Computed values

NpN [Fm-3m] / r²SCAN / heat of formation -1.55 eV per atom [experimental value: formation enthalpy = -305 kJ/mol (298.15 K, assessed value, from vaporisation data near 2000 K, vapour pressure measurements)]
hexagonal YInF$_6$ [P$\bar{6}$, #174], start: r²SCAN / GW (G0W0 from r2SCAN) / calculated energy gap 8.96 eV
tetragonal Zn$_2$SnS$_4$ [I$\bar{4}$2m, #121], (101) surface / r2SCAN+rVV10 / ionization potential (IP) 6.60 eV
rhombohedral HgBe$_{12}$S$_{13}$ [R3, #146] / r²SCAN / ρ 3.05 g/cm^3 / E$_{hull}$ (compound itself excluded from the hull) 33 meV per atom
LaRuSi [P4/nmm], (001) surface / RPBE / E$_a$(H$_2$(g) dissociative adsorption, RPBE) 0.25 eV / RPBE energy of the H$_2$ dissociation transition state relative to the gas-phase molecule and clean surface 0.25 eV / E$_{ads}$(dissociated H$_2$, adjacent fragments, RPBE) -0.21 eV
20 µm thick 3C-SiC layer doped at 4 × 10¹⁵ cm⁻³ / VASP (PBE) (remark: an upper limit) / base-10 logarithm of the tunnel current density at breakdown -20 A/cm²
tetragonal Li$_2$SiF$_6$ [P4$_2$/mnm, #136] / r²SCAN / heat of formation -3.38 eV per atom [experimental value: Li2SiF6 (P321): formation enthalpy = -2880 kJ/mol (298.15 K)]
rhombohedral KCa(N$_3$)$_3$ [R$\bar{3}$m, #166] / HSE06 / calculated minimum direct energy gap 4.99 eV / ρ 1.85 g/cm^3 / E$_{hull}$ (compound itself excluded from the hull) 140 meV per atom
cubic Cs$_2$GeF$_6$ [Fm$\bar{3}$m, #225] / HSE06 / calculated energy gap 8.74 eV
tetragonal LiBO$_2$ / r2SCAN+rVV10 / ρ 2.92 g/cm^3 / E$_{hull}$ (compound itself excluded from the hull) -42 meV per atom / cohesive energy of the solid 6.01 eV per atom [experimental value: LiBO2 (phase not stated): density = 2.18 g/cm³ (298 K, monoclinic)]
tetragonal KNiSn$_3$ [I4mm, #107], (103) surface, NM calculation / r2SCAN+rVV10 / surface energy per unit area 0.71 J m⁻²
orthorhombic CaSc$_2$O$_4$ [Pnma, #62] / r²SCAN / ρ 3.92 g/cm^3 / E$_{hull}$ (compound itself excluded from the hull) -17 meV per atom / cohesive energy of the solid 6.76 eV per atom [experimental value: density = 3.89 g/cm³]